According to DFT-r2SCAN, Bi on Zn's site in MgZn7Se8 (space group F-43m) (an ordered alloy, on the 4b site with 4 Se neighbours at a mean 2.47 Å) has a distance from the Bi atom to its nearest neighbour, Se (charge 0) of 2.79 Å and a displacement of the Bi atom from the lattice site (charge 0) of 0.70 Å.